Task: estimate the PBEsol result for the band of the umbrella of CH3 bonded to Al and Hf (one mode per cell) at the reacting site after the step O-H* + AlMe3 → O-AlMe2* + CH4 on hydroxylated monoclinic HfO2(-111), with 2.3 terminal OH and 2.3 bridging OH per nm² (1.3 nm² cell) (remark: not checked against measurements; the product may have lower forms).
Answer: absolute IR intensity A per cell (E-field perpendicular to the surface) 2.3 km/mol

Q: What does r2SCAN+rVV10 give for an O dangling bond (backed by one Si) with added H near the interface of amorphous SiO2 on monolayer MoS2 (0.7 Å into the amorphous SiO2 from interface 2) (remark: one site in one model; includes a wider rearrangement of the stack; a lower structure may be missing; the same calculation in HSE06 missed its lab check)?
A: The binding energy (positive if bound) relative to interstitial H 5.1 Å into the amorphous SiO2 (Fermi level at mid-gap of monolayer MoS2) is 3.26 eV and the binding energy (positive if bound) relative to interstitial H 5.1 Å into the amorphous SiO2 (Fermi level at the CBM of monolayer MoS2) is 2.99 eV.